DFT-HSE06 run on diamond cubic Si [Fd-3m], S on Si's site next to interstitial O, charge +1, spin 1/2, about C1 symmetry, nucleus: Si with 3 Si at 2.31 to 2.32 Å, with the most spin (remark: the isotropic part lacks core polarization) finished: eigenvalue of A(²⁹Si) closest to zero = -132 MHz, ²⁹Si hyperfine parameter A2 (principal values ordered by magnitude) = -132 MHz, ²⁹Si principal hyperfine coupling constant of largest magnitude = -291 MHz
DFT-HSE06 run on 4H-carborundum, phosphorus–hydrogen defect pair (P_Si–H_i), 4H polytype, charge +1, spin 1/2, on the hexagonal site of Si, about C3v symmetry, nucleus: Si with 4 C at 1.86 to 1.93 Å, 2.65 Å from the atom with the most spin, mean of 3 alike (remark: this charge is never the stable one; the isotropic part lacks core polarization) finished: eigenvalue of A(²⁹Si) closest to zero = -41.0 MHz, ²⁹Si hyperfine parameter A2 (principal values ordered by magnitude) = -42.0 MHz, ²⁹Si principal hyperfine coupling constant of largest magnitude = -45.1 MHz
DFT-HSE06 run on sinoite (disilicon dinitride oxide), nitrogen–silicon divacancy (V_N–V_Si), charge 0, spin 1/2, about C1 symmetry, nucleus: Si with 1 O at 1.62 Å and 3 N at 1.72 to 1.74 Å, 4.26 Å from the atom with the most spin (remark: the isotropic part lacks core polarization) finished: eigenvalue of A(²⁹Si) closest to zero = 1.43 MHz, ²⁹Si hyperfine parameter A2 (principal values ordered by magnitude) = 1.84 MHz, ²⁹Si principal hyperfine coupling constant of largest magnitude = 2.00 MHz
DFT-HSE06 run on alpha-quartz SiO2 [P3221], interstitial N, charge 0, spin 1/2, about C1 symmetry, nucleus: Si with 3 O at 1.60 Å and 1 N at 1.74 Å, 2.56 Å from the atom with the most spin (remark: the isotropic part lacks core polarization) finished: eigenvalue of A(²⁹Si) closest to zero = 19.3 MHz, ²⁹Si hyperfine parameter A2 (principal values ordered by magnitude) = 20.8 MHz, ²⁹Si principal hyperfine coupling constant of largest magnitude = 22.3 MHz
DFT-HSE06 run on β-trisilicon tetranitride, carbon–carbon defect pair (C_N–C_Si), charge +2, spin 1/2, on the N site with 3 Si at a mean 1.73 Å, about Cs symmetry, nucleus: Si with 3 N at 1.73 to 1.77 Å and 1 C at 1.95 Å, 1.95 Å from the atom with the most spin (remark: the isotropic part lacks core polarization) finished: eigenvalue of A(²⁹Si) closest to zero = 45.6 MHz, ²⁹Si hyperfine parameter A2 (principal values ordered by magnitude) = 45.9 MHz, ²⁹Si principal hyperfine coupling constant of largest magnitude = 53.0 MHz
DFT-HSE06 run on zincblende SiGe, germanium–silicon divacancy (V_Ge–V_Si), an ordered alloy, charge -3, spin 1/2, about C1 symmetry, nucleus: Si with 3 Ge at 2.41 to 2.51 Å, 5.55 Å from the atom with the most spin (remark: sensitive to the k-mesh; rough, as it's sensitive to the k-mesh; the isotropic part lacks core polarization) finished: eigenvalue of A(²⁹Si) closest to zero = 57.3 MHz, ²⁹Si hyperfine parameter A2 (principal values ordered by magnitude) = 57.8 MHz, ²⁹Si principal hyperfine coupling constant of largest magnitude = 63.3 MHz
DFT-HSE06 run on zircon-type hafnium orthosilicate, hafnium monovacancy, charge +2, spin 1, about C2 symmetry, nucleus: Si with 4 O at 1.57 to 1.72 Å, 3.37 Å from the atom with the most spin, mean of 2 alike (remark: the state is in doubt; the isotropic part lacks core polarization) finished: eigenvalue of A(²⁹Si) closest to zero = -0.08 MHz, ²⁹Si hyperfine parameter A2 (principal values ordered by magnitude) = 0.52 MHz, ²⁹Si principal hyperfine coupling constant of largest magnitude = 0.60 MHz